First-principles data

ωB97X-D3(BJ) gives gaseous SiF4⁺ (doublet, cation of: silicon tetrafluoride) a Hirshfeld charge on Si of 0.91 e, a lowest Hirshfeld partial charge on any F atom of -0.08 e, a most positive Hirshfeld charge on a single F atom of 0.12 e, a spin population (Hirshfeld) of the silicon atom of 0.00, a minimum stockholder (Hirshfeld) spin population at an individual F atom of 0.00 and a most positive spin population of an individual fluorine atom from Hirshfeld analysis of 0.50.
RPBE on rev-vdW-DF2 geometries gives one Ca atom on free-standing monolayer 1H-TaS2 with two S vacancies, one in each face and as close as they can be (remark: the same calculation in r2SCAN+rVV10 missed its lab check; a lower state that displaces an atom of the sheet isn't counted) a binding energy at the global-minimum site with respect to the free atom, positive if bound of 3.84 eV and an energy relative to an adatom on the pristine sheet at its deepest site of 0.34 eV.
RPBE-D3//r2SCAN+rVV10 predicts that AlMe3 adsorbed on α-cristobalite SiO2(101) with 4.9 single silanols per nm² (not dissociated, surface concentration 0.61E14 cm-2) (remark: the same calculation in r2SCAN+rVV10 missed its lab check) has an E_ads (vs. ½ Al2Me6) of -0.46 eV.
HSE predicts that substitutional N complexed with an interstitial O atom in diamond cubic elemental silicon (charge 0, spin 1/2, about C1 symmetry, nucleus: Si with 4 Si at 2.35 to 2.36 Å, 5.81 Å from the atom with the most spin) (remark: the isotropic part lacks core polarization) has a ²⁹Si a_iso of -17.7 MHz and an anisotropic ²⁹Si hyperfine constant b (A∥ = a + 2b) of -2.04 MHz.
ωB97M-V//ωB97X-D3(BJ) predicts that the gas-phase dissociation HfCl2(OEt)⁺ → HfCl2 + OEt⁺ (rearranged) (remark: not checked against measurements) has an energy change on dissociation at 0 K of 4.32 eV.
r2SCAN-D4/SMD//B3LYP-D4 predicts that the aqueous cleavage of the Si-As bond of Si(OH)3-AsH2 (a cluster model of arsenic-doped silicon) by HF (plus 3 explicit H2O, etchant conc. 1 M, proceeding associatively on a path other than the lowest found) (remark: this method missed its lab check) has a largest free energy barrier at 25 °C measured from the reactants or any preceding minimum of 53.9 kJ mol⁻¹.
rev-vdW-DF2 gives Co(CH2CHCH2)(CO) adsorbed on Co/Si-terminated CoSi2(110) a smallest bond length between Co of the adsorbate and Si of the surface of 2.19 angstrom, a shortest adsorbate-surface Co-Co bond length of 2.47 angstrom, a smallest bond length between C of the adsorbate and Co of the surface of 2.26 angstrom, a smallest bond length between C of the adsorbate and Si of the surface of 2.02 angstrom, a maximum Co–C bond distance in the adsorbate of 2.12 angstrom and a max. C-C bond length (adsorbate) of 1.52 angstrom.
LAK on r2SCAN geometries predicts that an O atom (bonded to 3 In and 1 Zn; 3.09 Å from the defect) at an O vacancy (charge 0; the missing O was bonded to 3 In and 1 Zn; nearest metals Zn at 1.9 Å, In at 2.1 Å, In at 2.2 Å, In at 2.7 Å and Zn at 3.3 Å) in a-InZnO (In:Zn = 1:1) (remark: such values missed their lab check; a learned potential made the glass; the structure isn't a minimum in HSE06; it may ionize in a larger cell) has a ¹⁷O QCC (C_Q) of 3.40 MHz.
ωB97M-V//ωB97X-D3(BJ) gives the fragmentation of gaseous HfF3(OH) into HfF3 and OH⁻ upon electron capture (remark: not checked against measurements) a 0 K thermochemical threshold energy of 4.10 eV.
PBEsol ΔSCF on r2SCAN+rVV10 geometries gives a surface Pt atom (bonded to H and 9 Pt; level with the adsorbate-free surface's top heavy atom; one of 3 alike) beside the adsorbed product of the step RuCp2 → C10H9Ru* + H* (RuCp2 dissociates at a C-H bond of a ring) on bare Pt(111) (coverage 0.94 per nm²) (remark: its lab check passed, but had no case like this; the program warned about the relaxation's electronic state; the product may have lower forms) a BE(Pt 4f7/2) relative to the Fermi edge with single-line experimental calibration of 70.85 eV and a Pt 4f7/2 core-level shift with respect to the substrate line of -0.21 eV.
ωB97M-V//ωB97X-D3(BJ) gives gaseous InMe2(PH3)⁻ (in loosely held pieces, anion of: dimethyl(phosphine)indium) a 2S+1 (ground state) of 1.
PBEsol on r2SCAN+rVV10 geometries predicts that a Pbcn ZrO2 (101) slab in vacuum (12 cation layers) (5.0 x 5.6 x 5.2 Å reference cell for hkl, uncovered surfaces) (remark: not checked against measurements) has a total energy of the corresponding bulk phase relative to the bulk m-phase (P21/c) of 159.5 meV per cation.
HSE06 (relaxed in HSE06) predicts that F on O's site in amorphous In-Ga-Zn oxide (In:Ga:Zn = 1:3:6) (at an O site originally bonded to Zn at 1.92 Å, Zn at 1.97 Å, Ga at 2.03 Å, In at 2.23 Å, Fermi level at the conduction band minimum, against ½F2 and ½O2) (remark: a learned potential made the glass; not checked against measurements; one site in one model; the ion has left its site, so it's more like an interstitial near a neutral vacancy) has a defect formation energy, q = -1 of 0.26 eV.
harmonic transition-state theory on RPBE//rev-vdW-DF2 gives the elementary step SiCl4* + * → SiCl3* + Cl* on W(110) (remark: the saddle is mainly another motion than the bond's breaking) a common logarithm of the rate constant of the back reaction in s⁻¹ per site, at 300 °C and unit coverages of -10.2 and a log10 of the reaction probability per gas-surface collision at 300 °C of -10.4.
B2GP-PLYP-D3(BJ)//ωB97X-D3(BJ) gives the gas-phase reaction e + CrOCl → CrO + Cl⁺ + 2e (remark: not checked against measurements; spin-contaminated) a 0 K thermochemical threshold energy of 17.32 eV.
LAK on r2SCAN geometries predicts that Ga-site-doped GaAs (F-43m) with 8.1×10²⁰ Be atoms per cm³ (3.7% of that sublattice) (neutral dopants on a regular lattice, r2SCAN cell of the dopant-free crystal, SOC off) (remark: not checked against measurements) has a rigid-band Fermi energy measured downward from the valence band edge of the dopant-free host at matched hole density of 0.247 eV and a rigid-band density of states at the Fermi level of the undoped host at the same hole concentration of 5.2e+21 per eV per cm³.
LAK on r2SCAN geometries predicts that an O atom (neighbours Ga at 1.80 Å (which has 3 O), Ga at 2.01 Å (5 O), In at 2.11 Å (6 O); 2.75 Å from the defect) at an O vacancy (charge +1; the missing O was bonded to 2 In and 1 Ga; nearest metals Ga at 1.8 Å, In at 2.1 Å, In at 2.4 Å, In at 2.8 Å and Ga at 3.4 Å) in In-Ga-Zn oxide (amorphous, 2:1:1 metal atomic ratio) (remark: not checked against measurements; a learned potential made the glass; this form is never the stable one in HSE06) has a ¹⁷O Fermi contact term of -31.8 MHz, a ¹⁷O hyperfine tensor eigenvalue closest to zero of -18.7 MHz, a ¹⁷O hyperfine coupling A_yy (intermediate-magnitude principal value) of -19.0 MHz and an oxygen-17 principal hyperfine parameter A of largest magnitude of -57.7 MHz.
RPBE on rescaled rev-vdW-DF2 geometries gives N substituting for one Ni atom at a depth of 4.0 Å in Ni/Si-terminated NiSi(111) (shortest axis b, longest axis c, nitrogen relaxes out of the lattice site) (remark: the same calculation in rev-vdW-DF2 missed its lab check on pure metals) a formation energy of substitutional N on the Ni site relative to NH3(g) − 3/2 H2(g) and ferromagnetic Ni(s) of 2.84 eV.
rev-vdW-DF2//r2SCAN+rVV10 predicts that the etch step Cl2(g) → 2 Cl (each on 1 Ir) (Cl2 breaking its Cl-Cl bond) on bare IrO2(110) (1.20 nm² cell) (remark: not checked against measurements; its electronic state is in doubt) has a ΔE from the separated reactants to the product of -3.80 eV.
harmonic transition-state theory on RPBE//rev-vdW-DF2 predicts that the surface step Al(CH3)3Cl* + RuCl(CO)3* → Ru(CH3)Cl(CO)3* + Al(CH3)2Cl* on the aluminum-terminated (100) face of RuAl (remark: an adsorbate has partly split) has a log10 of the site-normalized forward rate constant in s⁻¹ at unit coverages, 200 °C of 0.1, a log10 of the site-normalized forward rate constant in s⁻¹ at unit coverages, 300 °C of 2.4 and a log10 of the site-normalized forward rate constant in s⁻¹ at unit coverages, 400 °C of 4.1.
ωB97M-V//ωB97X-D3(BJ) predicts that H atom loss from the rearranged gas-phase InH(OH)2⁺ ion to give In(OH)2⁺ (remark: not checked against measurements) has an energy change on dissociation at 0 K of 3.16 eV.
r²SCAN gives Sc-doped wurtzite GaN with Sc on 41.7% of cation sites ((0001) thin film, in-plane biaxial strain 0%, one Ga28Sc20N48 quasirandom supercell, homogeneous ferroelectric switching along the path through the planar h-BN-like configuration) (remark: the same calculation in r2SCAN+rVV10 missed its lab check; real films switch at far lower fields) a theoretical intrinsic coercivity from the steepest slope of the polarization-reversal path, forward of 21.6 MV/cm and an E_c (intrinsic, max. path slope, backward) of 21.5 MV/cm.
r2SCAN+rVV10//rev-vdW-DF2 predicts that the reaction SiH2I2* → SiH2I* + I* on Cu(111) (remark: not checked against measurements; an adsorbate has partly split) has a ΔE_rxn (species adsorbed separately) of -0.14 eV.
a collision-limit estimate on ωB97M(2)//PBE0-D3(BJ) predicts that the gas-phase reaction ZnCl(NC4H8) → ZnCl + NC4H8 (NC4H8: pyrrolidino) (remark: not checked against measurements) has an upper limit of log10 k∞ (k∞ in s⁻¹) at 200 °C of -12.7, an upper limit of log10 k∞ (k∞ in s⁻¹) at 300 °C of -7.2 and an upper limit of log10 k∞ (k∞ in s⁻¹) at 400 °C of -3.4.
r2SCAN-D4//ωB97X-D3(BJ) predicts that the complex formed between NbF5 and CH3 prior to the gas-phase abstraction yielding NbF4 and CH3F (spin multiplicity 2) (remark: not checked against measurements) has an enthalpy at 298 K with respect to the infinitely separated reactants of -22.4 kJ mol⁻¹.
LC-ωPBE-D3(BJ)/SMD//B3LYP-D4 gives the aqueous cleavage of the Si-N bond of Si(NH2)2F-NHSiH3 (a cluster model of silicon nitride) by H2O2 (keeping its O-O bond) (3 extra explicit H2O, [etchant] = 1 M, associative pathway) (remark: this method missed its lab check) a Gibbs energy of the fifth transition state relative to the separated reactants (Si-O forms, 25 °C) of 27.2 kJ/mol, a relative Gibbs energy of intermediate 5 (adduct, 25 °C, separated reactants = 0) of -33.2 kJ mol⁻¹, a Gibbs free energy of intermediate 6 (adduct) relative to the separated reactants at 25 °C of -12.6 kJ mol⁻¹, a Gibbs energy of the seventh transition state relative to the separated reactants (H transfer, 25 °C) of 2.9 kJ/mol, a ΔG(INT7) vs. separated reactants (adduct, 25 °C) of -8.7 kJ mol⁻¹ and a Gibbs energy of the eighth transition state relative to the separated reactants (Si-N breaks, 25 °C) of 10.2 kJ/mol.
harmonic transition-state theory on RPBE//rev-vdW-DF2 predicts that splitting of RuH(PF3)2* into co-products RuH(PF3)* and PF3* on the (0001) face of ruthenium (remark: a bond is so stretched that an adsorbate may be little more than its pieces; a ligand is bound by another atom than usual) has a log10 k_f(200 °C) in s⁻¹ of 12.7, a log10 k_f(300 °C) in s⁻¹ of 12.8, a log10 k_f(400 °C) in s⁻¹ of 12.8 and a common logarithm of the rate constant of the back reaction in s⁻¹ per site, at 300 °C and unit coverages of 9.6.
rev-vdW-DF2 on r2SCAN+rVV10 geometries gives the reaction Si-N + H2O → Si-OH + H-N of one molecule with one Si-N bond in amorphous Si4O5N2 (at one 1.73 Å bond picked as typical, with the attacked Si bonded to 2 O and 2 N, and the leaving N to 3 Si at angles of 131° and 131° to the bond) (remark: not checked against measurements; a learned potential made the glass) an energy of the unreacted molecule adjacent to the bond vs. the isolated molecule and guest-free glass of -0.56 eV.
r²SCAN gives wurtzite AlN with La on 33.3% of the cation sites ((0001) film at +2% biaxial strain, one quasi-random Al32La16N48 cell, single domain) (remark: the same calculation in r2SCAN+rVV10 missed its lab check) an effective piezoelectric coefficient d33,f of a clamped film along the film normal of 5.61 pm/V.
r2SCAN+rVV10 gives rs-AlN with 8.33 cation% Lu (cell and ions relaxed to zero stress, single Al44Lu4N48 SQS cell) an average Bader charge of Al of 2.54 e, an average Bader charge of Lu of 1.94 e and an average Bader charge of N of -2.49 e.
harmonic transition-state theory on RPBE//rev-vdW-DF2 gives the CH3C(CH2)NC(CH3)NCCH2* → CH2C(CH2)NC(CH3)NCCH2* + H* step on the Ni-terminated δ-Ni2Si(100) slab (axes b < a < c) a log10 k_f(200 °C) in s⁻¹ of 4.7, a log10 k_f(300 °C) in s⁻¹ of 6.1, a log10 k_f(400 °C) in s⁻¹ of 7.1, a common logarithm of the rate constant of the back reaction in s⁻¹ per site, at 300 °C and unit coverages of 8.5 and a log10 of the reaction probability per gas-surface collision at 300 °C of -3.3.
r²SCAN gives an O atom (bonded to 2 Ga and 1 Zn at 1.81 to 1.95 Å) in In-Ga-Zn oxide (amorphous, 2:1:2 metal atomic ratio) (quenched structure 1, no defects) (remark: such values missed their lab check; a learned potential made the glass) a ¹⁷O QCC (C_Q) of 5.17 MHz and a η (EFG) of 0.29.